First-principles data

When one Li atom adsorbed on 2% biaxially tensile-strained free-standing pristine monolayer h-BN is calculated with RPBE on r2SCAN+rVV10 geometries (remark: the same calculation in r2SCAN+rVV10 missed its lab check), the binding energy (at its deepest site, against the free atom, positive if bound) is -0.06 eV and the energy relative to the free atom (at the transition state for passing through) is 6.28 eV.
When one Mg atom on a free-standing h-BN sheet, one layer thick, with a 21.8° grain boundary built from 5-7 dislocation cores with N-N bonds is calculated with r2SCAN+rVV10 (remark: this method missed its lab check), the binding energy (at its deepest site, against the free atom, positive if bound) is 0.51 eV, the energy relative to bulk Mg (at its deepest site) is 1.30 eV and the energy relative to an adatom on the pristine sheet (at its deepest site) is -0.37 eV.
When Sr single atom on free-standing graphene with a V_C defect whose 3 nearest-neighbour atoms are substituted by N is calculated with rev-vdW-DF2 on r2SCAN+rVV10 geometries (remark: the same calculation in r2SCAN+rVV10 missed its lab check), the binding energy (at its deepest site, against the free atom, positive if bound) is 4.44 eV, the energy relative to the free atom (at the transition state for passing through) is 2.18 eV, the energy relative to an adatom on the pristine sheet (at its deepest site) is -3.51 eV and the energy relative to an adatom on the pristine sheet (at the transition state for passing through) is 3.12 eV.
We ran HSE06+rVV10 on r2SCAN+rVV10 geometries on Ru on pristine free-standing 1L h-BN (single atom) (remark: the same calculation in r2SCAN+rVV10 missed its lab check) and found that its binding energy (at its deepest site, against the free atom, positive if bound) is 0.80 eV.
When Ta single atom + V_S(top) + V_S(bottom), same column, in free-standing 1H-WS2 monolayer is calculated with r2SCAN+rVV10 (remark: this method missed its lab check), the binding energy (at its deepest site, against the free atom, positive if bound) is 5.85 eV, the energy relative to the free atom (at the transition state for passing through) is -1.70 eV, the energy relative to bulk Ta (at its deepest site) is 2.46 eV, the energy relative to bulk Ta (at the transition state for passing through) is 6.61 eV, the energy relative to an adatom on the pristine sheet (at its deepest site) is -3.49 eV and the energy relative to an adatom on the pristine sheet (at the transition state for passing through) is 0.65 eV.
When single Re atom on freestanding monolayer h-BN with a tetravacancy (one N and its three nearest neighbours missing) is calculated with HSE06+rVV10 on r2SCAN+rVV10 geometries (remark: the same calculation in r2SCAN+rVV10 missed its lab check; a second code binds it more weakly), the binding energy (at its deepest site, against the free atom, positive if bound) is 9.67 eV.
We ran r2SCAN+rVV10 on one Co atom on freestanding single-layer h-BN with an isolated N monovacancy (remark: this method missed its lab check) and found that its binding energy (at its deepest site, against the free atom, positive if bound) is 4.91 eV, its energy relative to the free atom (at the transition state for passing through) is -1.76 eV, its energy relative to bulk Co (at its deepest site) is -0.02 eV, its energy relative to bulk Co (at the transition state for passing through) is 3.14 eV, its energy relative to an adatom on the pristine sheet (at its deepest site) is -4.16 eV and its energy relative to an adatom on the pristine sheet (at the transition state for passing through) is -1.00 eV.
We ran r2SCAN+rVV10 on one Mo atom on free-standing pristine monolayer 1H-WSe2, at 4% biaxial tension (remark: this method missed its lab check) and found that its binding energy (at its deepest site, against the free atom, positive if bound) is 3.27 eV and its energy relative to bulk Mo (at its deepest site) is 2.72 eV.
We ran PBEsol on rescaled r2SCAN geometries on a pair of Ti atoms, each substituting for Ru, in elemental ruthenium in P6_3/mmc (supercell of 96 sites, relaxed pair distance 5.06 Å, unrelaxed 5.06 Å, 1 shared host neighbour) (remark: the same calculation in r2SCAN missed its lab check on indium's pairs in Cu and Ag) and found that its binding energy (positive if they attract) is -0.005 eV.
We ran r2SCAN+rVV10 on one tin atom on an unsupported 1H-MoS2 monolayer with two neighbouring columns of sulfur removed (remark: this method missed its lab check; a lower state that displaces an atom of the sheet isn't counted) and found that its binding energy (at its deepest site, against the free atom, positive if bound) is 3.60 eV, its energy relative to bulk Sn (at its deepest site) is -0.21 eV and its energy relative to an adatom on the pristine sheet (at its deepest site) is -2.41 eV.
We ran rev-vdW-DF2 on r2SCAN+rVV10 geometries on In/1H-WSe2 free-standing monolayer with two adjacent top-face Se monovacancies (one In atom) (remark: the same calculation in r2SCAN+rVV10 missed its lab check) and found that its binding energy (at its deepest site, against the free atom, positive if bound) is 2.17 eV, its energy relative to the free atom (at the transition state for passing through) is 2.52 eV, its energy relative to an adatom on the pristine sheet (at its deepest site) is -1.45 eV and its energy relative to an adatom on the pristine sheet (at the transition state for passing through) is 3.24 eV.
We ran HSE06+rVV10 on r2SCAN+rVV10 geometries on one Na atom on free-standing pristine monolayer 1T-ZrS2 (remark: the same calculation in r2SCAN+rVV10 missed its lab check) and found that its binding energy (at its deepest site, against the free atom, positive if bound) is 2.45 eV.
When the B-N pair (interstitial B and interstitial N) in Al in Fm-3m (108-site supercell, 1.52 Å apart, sharing 3 host neighbours, B beside 6 Al, N beside 4 Al) is calculated with r2SCAN meta-GGA (remark: not checked against measurements), the binding energy (positive if they attract) is -0.409 eV.
When Pd on free-standing 1L h-BN with a V_B under +2% biaxial strain (tensile) is calculated with r2SCAN+rVV10 (remark: this method missed its lab check), the binding energy (at its deepest site, against the free atom, positive if bound) is 5.92 eV, the energy relative to the free atom (at the transition state for passing through) is -4.60 eV, the energy relative to bulk Pd (at its deepest site) is -1.48 eV, the energy relative to bulk Pd (at the transition state for passing through) is -0.16 eV, the energy relative to an adatom on the pristine sheet (at its deepest site) is -4.52 eV and the energy relative to an adatom on the pristine sheet (at the transition state for passing through) is -3.20 eV.
When one Ir atom on free-standing pristine monolayer 1H-MoS2, at 4% biaxial tension is calculated with HSE06+rVV10 on r2SCAN+rVV10 geometries (remark: the same calculation in r2SCAN+rVV10 missed its lab check), the binding energy (at its deepest site, against the free atom, positive if bound) is 3.86 eV and the energy relative to the free atom (at the transition state for passing through) is -2.51 eV.
When one Cr atom on substrate-free monolayer 1H-MoSe2 with one vacant Mo site is calculated with r2SCAN+rVV10 (remark: this method missed its lab check), the binding energy (at its deepest site, against the free atom, positive if bound) is 8.89 eV, the energy relative to bulk Cr (at its deepest site) is -5.14 eV and the energy relative to an adatom on the pristine sheet (at its deepest site) is -7.73 eV.
We ran rev-vdW-DF2 on r2SCAN+rVV10 geometries on one Ag atom adsorbed on 6% biaxially tensile-strained free-standing pristine monolayer h-BN (remark: the same calculation in r2SCAN+rVV10 missed its lab check) and found that its binding energy (at its deepest site, against the free atom, positive if bound) is 0.22 eV and its energy relative to the free atom (at the transition state for passing through) is 6.10 eV.
When Fe single atom + V_S(top) in free-standing 1T-TiS2 monolayer is calculated with HSE06+rVV10 on r2SCAN+rVV10 geometries (remark: the same calculation in r2SCAN+rVV10 missed its lab check), the binding energy (at its deepest site, against the free atom, positive if bound) is 2.92 eV, the energy relative to the free atom (at the transition state for passing through) is -1.78 eV, the energy relative to an adatom on the pristine sheet (at its deepest site) is 0.44 eV and the energy relative to an adatom on the pristine sheet (at the transition state for passing through) is 1.58 eV.
When single Sc adatom on a free-standing pristine 1H-WS2 monolayer is calculated with rev-vdW-DF2 on r2SCAN+rVV10 geometries (remark: the same calculation in r2SCAN+rVV10 missed its lab check), the binding energy (at its deepest site, against the free atom, positive if bound) is 1.81 eV and the energy relative to the free atom (at the transition state for passing through) is 2.18 eV.
We ran r2SCAN+rVV10 on one Zr atom on free-standing monolayer h-BN with a four-atom hole (one B and its three neighbours) (remark: this method missed its lab check) and found that its binding energy (at its deepest site, against the free atom, positive if bound) is 3.83 eV, its energy relative to bulk Zr (at its deepest site) is 2.13 eV and its energy relative to an adatom on the pristine sheet (at its deepest site) is -2.81 eV.
When the N-N pair (interstitial N) in CuAl2 in I4/mcm (θ phase structure, 96-site supercell) is calculated with PBEsol on rescaled r2SCAN geometries (remark: not checked against measurements; may not be converged with the k-mesh), the binding energy (of the most stable configuration found, positive if they attract) is -0.011 eV.
We ran rev-vdW-DF2 on one vanadium atom on an unsupported 1H-phase TaS2 monolayer with one sulfur vacancy on the upper side (remark: the same calculation in r2SCAN+rVV10 missed its lab check; a lower state that displaces an atom of the sheet isn't counted; a site away from the opening is lower) and found that its binding energy (at its deepest site, against the free atom, positive if bound) is 4.79 eV, its energy relative to bulk V (at its deepest site) is 0.78 eV and its energy relative to an adatom on the pristine sheet (at its deepest site) is 0.68 eV.
We ran r2SCAN+rVV10 on one Pt atom on free-standing monolayer 1T-PtS2 with two S vacancies, one in each face and as close as they can be (remark: this method missed its lab check; the empty opening is metastable) and found that its binding energy (at its deepest site, against the free atom, positive if bound) is 5.92 eV, its energy relative to the free atom (at the transition state for passing through) is -3.61 eV, its energy relative to bulk Pt (at its deepest site) is 0.19 eV, its energy relative to bulk Pt (at the transition state for passing through) is 2.50 eV, its energy relative to an adatom on the pristine sheet (at its deepest site) is -2.39 eV and its energy relative to an adatom on the pristine sheet (at the transition state for passing through) is -0.08 eV.
We ran RPBE on r2SCAN+rVV10 geometries on one Ca atom on substrate-free monolayer 1H-WS2 with one vacant W site (remark: the same calculation in r2SCAN+rVV10 missed its lab check) and found that its binding energy (at its deepest site, against the free atom, positive if bound) is 4.90 eV, its energy relative to the free atom (at the transition state for passing through) is -3.26 eV, its energy relative to an adatom on the pristine sheet (at its deepest site) is -4.64 eV and its energy relative to an adatom on the pristine sheet (at the transition state for passing through) is -3.01 eV.
When single Pd adatom on a free-standing pristine 1H-NbS2 monolayer is calculated with rev-vdW-DF2 (remark: the same calculation in r2SCAN+rVV10 missed its lab check), the binding energy (at its deepest site, against the free atom, positive if bound) is 3.31 eV, the energy relative to the free atom (at the transition state for passing through) is -0.39 eV, the energy relative to bulk Pd (at its deepest site) is 0.71 eV and the energy relative to bulk Pd (at the transition state for passing through) is 3.63 eV.
When one chromium atom on an unsupported 1H-phase MoS2 monolayer with one sulfur vacancy on the upper side is calculated with r2SCAN+rVV10 (remark: this method missed its lab check), the binding energy (at its deepest site, against the free atom, positive if bound) is 2.93 eV, the energy relative to the free atom (at the transition state for passing through) is 0.85 eV, the energy relative to bulk Cr (at its deepest site) is 0.82 eV, the energy relative to bulk Cr (at the transition state for passing through) is 4.60 eV, the energy relative to an adatom on the pristine sheet (at its deepest site) is -1.56 eV and the energy relative to an adatom on the pristine sheet (at the transition state for passing through) is 2.23 eV.
When isolated Al atom on free-standing monolayer 1H-MoS2 containing a tilt grain boundary of misorientation angle 21.8° made of 5- and 7-membered rings with Mo-Mo homoelemental bonds is calculated with rev-vdW-DF2 on r2SCAN+rVV10 geometries (remark: the same calculation in r2SCAN+rVV10 missed its lab check), the binding energy (at its deepest site, against the free atom, positive if bound) is 3.50 eV and the energy relative to an adatom on the pristine sheet (at its deepest site) is -2.00 eV.
We ran r2SCAN+rVV10 on one Cu atom on free-standing monolayer 1H-MoS2 with two S vacancies, one in each face and as close as they can be, at 2% biaxial tension (remark: this method missed its lab check) and found that its binding energy (at its deepest site, against the free atom, positive if bound) is 3.34 eV, its energy relative to the free atom (at the transition state for passing through) is -1.47 eV, its energy relative to bulk Cu (at its deepest site) is 0.79 eV, its energy relative to bulk Cu (at the transition state for passing through) is 2.66 eV, its energy relative to an adatom on the pristine sheet (at its deepest site) is -1.40 eV and its energy relative to an adatom on the pristine sheet (at the transition state for passing through) is 0.48 eV.
We ran RPBE on r2SCAN+rVV10 geometries on one Ti atom on defect-free freestanding single-layer 1T-HfS2 (remark: the same calculation in r2SCAN+rVV10 missed its lab check; may not be converged) and found that its binding energy (at its deepest site, against the free atom, positive if bound) is 4.07 eV and its energy relative to the free atom (at the transition state for passing through) is -1.11 eV.
When one Ag atom on defect-free freestanding single-layer 1T-TiS2 is calculated with HSE06+rVV10 on r2SCAN+rVV10 geometries (remark: the same calculation in r2SCAN+rVV10 missed its lab check), the binding energy (at its deepest site, against the free atom, positive if bound) is 1.88 eV and the energy relative to the free atom (at the transition state for passing through) is 0.98 eV.
We ran rev-vdW-DF2 on r2SCAN+rVV10 geometries on one V atom on a substrate-free 1T-SnS2 single layer with an isolated S vacancy in the upper atomic plane of S (remark: the same calculation in r2SCAN+rVV10 missed its lab check) and found that its binding energy (at its deepest site, against the free atom, positive if bound) is 6.72 eV, its energy relative to the free atom (at the transition state for passing through) is -3.88 eV, its energy relative to an adatom on the pristine sheet (at its deepest site) is -1.68 eV and its energy relative to an adatom on the pristine sheet (at the transition state for passing through) is 1.17 eV.
When Au single atom + V_S(top) + V_S(bottom), same column, in free-standing 1H-TaS2 monolayer is calculated with rev-vdW-DF2 (remark: the same calculation in r2SCAN+rVV10 missed its lab check), the binding energy (at its deepest site, against the free atom, positive if bound) is 4.06 eV, the energy relative to the free atom (at the transition state for passing through) is -2.93 eV, the energy relative to bulk Au (at its deepest site) is -0.69 eV, the energy relative to bulk Au (at the transition state for passing through) is 0.44 eV, the energy relative to an adatom on the pristine sheet (at its deepest site) is -2.29 eV and the energy relative to an adatom on the pristine sheet (at the transition state for passing through) is -1.16 eV.